We ran optPBE-vdW on a neutral Ru-on-W antisite (site 1 of 3) in W3MoRu12 in Pmm2 (32-atom cell, from the pure elements) (remark: doubtful: it includes the strain energy of another functional's geometry) and found that its defect formation energy is -0.04 eV.